crystal; system; method; remark; result
Mo(CH2CHCH2)Cp(CO)2 adsorbed on Mo(110) precovered with 4.6 NH per nm²; lateral cell area: 1.75 nm²; rev-vdW-DF2; -; "q_Bader(ads) -2.95 e; ΔΦ (after minus before adsorption) -0.36 eV; highest harmonic wavenumber of the adsorbate 3156 cm-1"
c-SiSiSi/Ru(0001); -; rev-vdW-DF2; an adsorbate's atoms are at most weakly bonded to each other; "q_Bader(ads) 0.97 e; work function shift on adsorption at 1 adsorbate per 1.02 nm² -0.15 eV; highest harmonic wavenumber of the adsorbate 297 cm-1"